the third transition state in the aqueous cleavage of the Ti-O bond of Ti(OH)2F-OTi(OH)3 (a cluster model of TiO2) by HF, 3 further explicit waters, etchant at 1 mol/L, a path on which the metal first binds the new group; at this point: Ti-O breaks by ωB97M-V/SMD//B3LYP-D4 -> Ti-O Wiberg bond order (bond to the leaving group) 0.04, intrinsic atomic orbital partial charge on the central titanium atom 1.59 e, leaving-oxygen IAO charge -0.76 e
Ta2O5 with an amorphous structure, reaction Ta-O + HF → Ta-F + H-O of one molecule with one Ta-O bond, at one 2.07 Å bond picked as typical, with the attacked Ta bonded to 6 O, and the leaving O to 3 Ta at angles of 106° and 106° to the bond by r²SCAN on r²SCAN+rVV10 geometries (remark: barely checked against measurements; a learned potential made the glass; other bonds change too; probably about 0.2 eV too low, to judge by coupled cluster on molecules; the search is unsure in glasses with a metal; the attacked bond doesn't fully break; a higher saddle may lie on the way) -> reaction barrier measured from the free molecule and the empty glass 1.52 eV, E_a (from the molecule's lowest state next to the bond) 1.60 eV
clean TiN(100) surface, ordered monolayer of the thiol C11H24S (R-SH → RS* + ½ H2, R = undecyl), 3.74 molecules per nm², 1 per cell by rev-vdW-DF2 (remark: this kind of calculation missed its lab check; such changes were mostly too negative) -> Φ_coated − Φ_uncoated 0.90 eV
reaction Cu(acac)2* + H* → Cu(acac)* + Hacac* on Al-terminated θ-CuAl2(001), Hacac: acetylacetone (enol), acac: acetylacetonate by r²SCAN+rVV10//rev-vdW-DF2 (remark: this method puts whole depositions too far uphill; a bond is so stretched that an adsorbate may be little more than its pieces; the surface itself rearranges) -> energy change of the surface reaction, each species adsorbed on its own -0.73 eV
low-density amorphous InGaZnO4 (5.24 g/cm³), O atom (bonded to 1 Ga and 3 Zn; 3.61 Å from the defect) at interstitial H (charge -1; as H on metal; nearest metals Ga at 1.6 Å, Zn at 3.1 Å, Zn at 3.2 Å, Ga at 3.2 Å and Zn at 3.3 Å) by HSE06 on r²SCAN geometries (remark: such values missed their lab check; a learned potential made the glass; usually not the lowest form at this charge) -> C_Q (e²qQ/h) of ¹⁷O 2.11 MHz
reaction Al(acac)(CH3)* → Al(acac)* + CH3* on Cu(111), acac: acetylacetonate by rev-vdW-DF2 (remark: this method puts whole depositions too far uphill) -> energy change of the surface reaction, each species adsorbed on its own 0.80 eV
wurtzite AlN containing 8.33 at.% antimony relative to total cations, stress-free, one quasi-random Al44Sb4N48 cell by r²SCAN+rVV10 (remark: this method missed its lab check) -> ε∞ (E ⊥ c) 4.99, ε_∞,∥ 5.15
amorphous Ga-Zn oxide (Ga:Zn = 1:2), Zn atom (neighbours O at 1.95, 1.95, 1.97 and 2.02 Å; nearest metal Zn at 2.77 Å; 4.14 Å from the defect) at an O vacancy (charge +1; the missing O was bonded to 1 Ga and 2 Zn; nearest metals Ga at 1.7 Å, Zn at 1.9 Å, Zn at 2.3 Å, Ga at 3.0 Å and Ga at 3.5 Å) by LAK on r²SCAN geometries (remark: not checked against measurements; a learned potential made the glass; the isotropic part lacks core polarization; this form is never the stable one in HSE06) -> isotropic part of the ⁶⁷Zn hyperfine interaction 2.7 MHz, smallest-magnitude ⁶⁷Zn A-tensor principal component 2.1 MHz, principal ⁶⁷Zn HFCC (middle in magnitude) 2.8 MHz, largest-magnitude principal value of the ⁶⁷Zn hyperfine tensor 3.2 MHz
the reactant complex of the gas-phase reaction SiCl3(CH2CH2CH3) + Si(OCH3)(OSiH3)3 → SiCl2(OCH3)(CH2CH2CH3) + SiCl(OSiH3)3, singlet; second reactant: a molecular model of a methoxy group; surface modeled: silica by ωB97X-D3(BJ) -> Si–Cl distance (bond broken in the reaction) 2.04 Å, Mayer bond order of the Si–Cl bond broken in the reaction 1.14, Si–O distance (bond broken in the reaction) 1.63 Å, Mayer bond order of the Si–O bond broken in the reaction 1.20, Si-O internuclear distance for the bond formed in going from reactants to products 3.64 Å, bond order (Mayer) of the Si–O bond formed on going from reactants to products 0.00
hafnium monosilicide in Pnma, orthorhombic, (101) face, outer planes as cut: Hf/Si/Si/Si at depths of 0.0/0.1/0.4/1.2 Å, axes: 6.9 × 3.8 × 5.2 Å by optB88-vdW//rev-vdW-DF2 (remark: not checked against measurements) -> vacuum work function 4.3 eV
amorphous TiO2 with 4.1×10¹⁴ OH/cm², reaction O-H* + Hf(NMe2)4 → O-Hf(NMe2)3* + HNMe2 (Hf(NMe2)4 = tetrakis(dimethylamido)hafnium) at a full inhibitor layer of pyridine (bound by pyridine + H* → C5H6N*; 1.4 per nm²), 1.46 nm² cell by optB88-vdW//r²SCAN+rVV10 (remark: not checked against measurements; from a constrained structure, not a true saddle; one patch of a glass that a learned potential made; the reference layer relaxed to a lower form) -> ΔE‡ relative to the separated reactants -1.26 eV, ΔE‡ (from the adsorbed state) 0.64 eV, ΔE_TS = E_TS(with inhibitor) − E_TS(without inhibitor), best site on each surface 0.91 eV
dissociation of adsorbed H2 into 2 adsorbed H atoms on Rh(211) at a H precoverage of 15.0 nm⁻², 1.07 nm² cell by optB88-vdW//rev-vdW-DF2 (remark: the same calculation in rev-vdW-DF2 missed its lab check on clean surfaces' barriers; getting through the layer probably has a higher barrier; it binds differently on the clean surface) -> coverage-induced shift of the transition-state energy from its clean-surface value, both relative to the gas phase 0.58 eV
V_O–F complex near the a-Al2O3/a-In3GaZn2O8 interface, 0.6 Å into the amorphous In3GaZn2O8 from interface 2 by HISS (remark: one site in one model; shallow levels aren't counted) -> charge state stable throughout the band gap of amorphous In3GaZn2O8 1 e
Si(GeH3)F3 → Si(GeH3)F2 + F (gas phase) by CCSD(T)//ωB97X-D3(BJ) (remark: not checked against measurements) -> BDE at 0 K 6.89 eV
gas-phase reaction MoO2Cl2 + SiH3N(CH3)2 → MoO2(N(CH3)2)Cl + SiH3Cl by transition-state theory with Eckart tunneling on r²SCAN-D4//ωB97X-D3(BJ) (remark: not checked against measurements) -> log10 of the high-pressure-limit rate constant (cm³ molecule⁻¹ s⁻¹) at 100 °C -19.2, log10 of the high-pressure-limit rate constant (cm³ molecule⁻¹ s⁻¹) at 200 °C -18.5, log10 of the high-pressure-limit rate constant (cm³ molecule⁻¹ s⁻¹) at 300 °C -18.1, log10 of the high-pressure-limit rate constant (cm³ molecule⁻¹ s⁻¹) at 400 °C -17.7
amorphous oxide with a metal composition of In:Ga:Zn = 1:3:6, O atom (bonded to 1 Ga and 2 Zn; 3.90 Å from the defect) at an O vacancy holding one H (charge +1; as H on metal; the missing O was bonded to 2 Ga and 1 Zn; nearest metals Ga at 1.8 Å, Zn at 2.3 Å, Ga at 2.3 Å, Zn at 3.1 Å and Ga at 3.1 Å) by LAK on r²SCAN geometries (remark: such values missed their lab check; a learned potential made the glass; the sign means little, as η is near 1) -> C_Q (e²qQ/h) of ¹⁷O -4.25 MHz
4H-SiC(0001), with one H on each top Si atom, reaction Si-H* + MoO2Cl2 → Si-MoO2Cl* + HCl (ligand exchange on a hydrogen-ended surface), 0.98 nm² cell by ωB97M-V//r²SCAN+rVV10 (remark: not checked against measurements; on the hexagonally stacked one of this polytype's two terraces) -> E_ads before reaction (negative = bound) -0.31 eV, best-site reaction energy including product desorption, from separated reactants to separated products (best of the sites found) 1.09 eV
unsupported (101) nanosheet comprising 2 cationic layers of t-ZrO2 (P42/nmc), indexed on a 3.6 × 3.6 × 5.2 Å cell, in-plane lattice relaxed, with areas as cut, bare by r²SCAN+rVV10 (remark: not checked against measurements; the film left that phase as it relaxed, and what it became depends on the search) -> mean QTAIM charge of the cations in cation plane 1 from the surface (top and bottom averaged) 2.68 e
ZrSi as a non-crystalline solid, melt-quenched by r²SCAN on PBEsol geometries (remark: a learned potential made the glass) -> rough fraction of the site-projected N(E_F) on Zr sites 87 %, rough fraction of the site-projected N(E_F) on Si sites 13 %
the fourth transition state in the aqueous cleavage of the Si-N bond of Si(NH2)2(OH)-NHSiH3 (a cluster model of silicon nitride) by HF, 3 further explicit waters, etchant at 1 mol/L, associative path; at this point: Si-F forms by ωB97M-V/SMD//B3LYP-D4 -> Si-N Wiberg bond order (bond to the leaving group) 0.72, intrinsic atomic orbital partial charge on the central silicon atom 1.80 e, leaving-nitrogen IAO charge -1.20 e, Wiberg bond index (WBI) for the incipient Si–F bond 0.13
C15 LuIr2, r2SCAN structure by GGA-PBEsol -> average carrier speed at the Fermi level 3.19 ×10⁵ m/s
the transition state of the gas-phase reaction WCl5 + Si(OH)(CH3)(OSiH3)2 → W(OSi(CH3)(OSiH3)2)Cl4 + HCl, doublet path; second reactant: a molecular model of a silanol beside a methyl; surface modeled: a low-k organosilicate by ωB97X-D3(BJ) -> length of the W-Cl bond being cleaved 2.60 Å, MBO(W–Cl) for the breaking bond 0.51, length of the H-O bond being cleaved 1.29 Å, MBO(H–O) for the breaking bond 0.31, W-O distance (forming bond) 1.96 Å, forming-bond W-O Mayer BO 0.78
solid Pr(C5HMe4)3 (C5HMe4 has SMILES Cc1c(C)c(C)[cH-]c1C), molecular crystal, space group R-3, 2 formula units per primitive cell by PBE0-D4//rev-vdW-DF2 (remark: the same calculation in rev-vdW-DF2 missed its lab check on differences between like compounds) -> ΔE_sub (static, no vibrations) 125.0 kJ mol⁻¹, heat of sublimation at 298 K 120.7 kJ mol⁻¹, dispersion component (D4) of the static energy of sublimation 144.3 kJ mol⁻¹
gaseous CoCp(NH3)⁺, quartet, cation of: ammine(cyclopentadienyl)cobalt by ωB97M-V//ωB97X-D3(BJ) (remark: the doublet is spin-contaminated, so the true gap may differ much) -> change in electronic energy from quartet to doublet 0.52 eV